DFT results

Q: What does DFT (PBEsol) give for SnNiPt3Ag3 (Amm2)?
A: The ΔH_f is -0.08 eV/atom.

Task: estimate the HSE06 hybrid DFT result for AuTa (P4/mmm).
Answer: ΔH_f -0.02 eV/atom